First-principles data

PBEsol+D3(BJ) gives Ag$_{Sb}$ in tetradymite-type Sb$_2$SeTe$_2$ (1 of 14 replaced) (remark: doubtful: it includes the strain energy of another functional's geometry) a substitutional energy of 0.8 eV.
HSE06 hybrid DFT predicts that Pb4SnSSe4 [R3m] has a theoretical lowest direct band-gap energy E$_{dir}$ of 0.539 eV.
r2SCAN meta-GGA predicts that a neutral Nb-on-Ir antisite (next to 11 Ir and 1 Nb) in NbIr8 [I4/mmm] (27-atom cell) has a DOS within ~0.4 eV of E$_F$ of 0.864 states/eV per atom.
HSE06+D3(BJ) predicts that Nb$_3$Se$_8$V [#44] has a magnetization M of 0.3 μB/atom.
DFT (PBEsol) predicts that the (101) surface of SnGeSe4 [P-42c] (15.1 Å film) has a CBM depth below vacuum of 4.9 eV.
SCAN gives Ge$_5$Si$_8$Sn [#8] a theoretical largest energy gap near the Fermi level of 0.407 eV and a theoretical HOMO-LUMO gap of 0.407 eV.
PET-MAD-S 1.6 (machine-learned potential) predicts that K$_2$PtSb$_2$ [#63] (remark: without LO-TO splitting) has an ω$_{max}$(Γ) of 208 cm-1.
r2SCAN meta-GGA gives Na$_{Nb}$ (site 1 of 2) in monoclinic C$_5$Nb$_6$ (1 of 18 replaced) a DOS within ~0.4 eV of E$_F$ of 0.290 states/eV per atom.